DFT results

Formula  Space group  System  Method  Remark  Result
diamond cubic silicon  -  Ge_Si–Coᵢ center, charge +1, spin 1, about C2v symmetry, nucleus: Si with 4 Si at 2.36 to 2.39 Å and 1 Co at 2.73 Å, 2.73 Å from the atom with the most spin  DD-PBE0 on HSE06 geometries  -  atomic spin population (Voronoi partitioning) 0.000 electrons
4H-SiC  P63mc  Mg on Si's site, 4H polytype, charge +1, spin 3/2, on the quasi-cubic site of Si, about C3v symmetry, nucleus: Si with 4 C at 1.88 to 1.89 Å, 2.93 Å from the atom with the most spin  r²SCAN on HSE06 geometries  -  atomic spin population (Voronoi partitioning) -0.003 electrons
hafnium oxide  Pca2₁, #29  Si_Hf defect, charge +1, spin 1/2, about C1 symmetry, nucleus: Hf with 7 O at 2.04 to 2.32 Å, 3.54 Å from the atom with the most spin  HSE06  the electron may be partly the host's own  atomic spin population (Voronoi partitioning) -0.001 electrons; d-orbital spin population in the atom's PAW sphere -0.001 electrons